Within DFT-r2SCAN, Cu3AsS4 (P-43m) is found to have a width of the hyperbolic range of photon energy of 0.00 eV, a chroma C* of 4, a lightness L* of 60, a redness a* of 3, a yellowness b* of 2 and a share of sunlight that a flat surface absorbs of 69 %.
Within DFT-r2SCAN, CaMgPd2 (Fm-3m) is found to have a width of the hyperbolic range of photon energy of 0.00 eV, a chroma C* of 9, a lightness L* of 82, a redness a* of 1, a yellowness b* of 9 and a least plasma energy over polarisations of 6.53 eV.
ScRh6P4 (P-6) was studied in DFT-r2SCAN, where its width of the hyperbolic range of photon energy equals 0.00 eV, its chroma C* equals 4, its lightness L* equals 76, its redness a* equals -3, its yellowness b* equals 1 and its least plasma energy over polarisations equals 1.46 eV.
Within DFT-r2SCAN, YPd2Bi (Fm-3m) is found to have a width of the hyperbolic range of photon energy of 0.00 eV, a chroma C* of 21, a lightness L* of 78, a redness a* of 7, a yellowness b* of 20 and a least plasma energy over polarisations of 3.39 eV.